Computed values

With rev-vdW-DF2, we obtain for the band of the bend of OH bonded to Si (mixed with the Si-O stretch of OH bonded to Si; one mode per cell) at the reacting site before the step O-Hf(C5H5)(NMe2)(OH)* + H2O → O-Hf(C5H5)(OH)2* + HNMe2 (earlier: HfCp(NMe2)3 binds at O-H and loses NMe2 as HNMe2, then H2O replaces the grafted group's NMe2 with OH, releasing HNMe2) on α-cristobalite SiO2(101) with 4.9 single silanols per nm² (1.6 nm² cell) (remark: not checked against measurements) an IR intensity per cell with the field normal to the surface of 76 km/mol.